r2SCAN gives ThNi$_3$Pt$_2$ in Amm2 (species: Sn) an energy given off on taking up solid Sn of 0.5 eV per Sn atom and a relative mass increase Δm/m$_0$ for the first Sn uptake step of 29.7 %.